DFT results

formula	symmetry	case	theory	remark	result
ordered In$_{2}$GeTe$_{0.5}$S$_{0.5}$	I$\bar{4}$, #82	-	r2SCAN	-	max. Γ phonon freq. (computed cell) 244.1 cm^-1; energy of mixing ΔE$_{mix}$ (reference states: In$_{2}$GeTe and In$_{2}$GeS, both in space group I$\bar{4}$2d) 16.79 meV/atom
CaBi$_{2}$HfO$_{6}$	R3, #146	(0001) in-plane biaxial strain of -3.6%, no out-of-plane cell relaxation	r2SCAN	without LO-TO splitting	highest Γ-point phonon frequency 702 cm^-1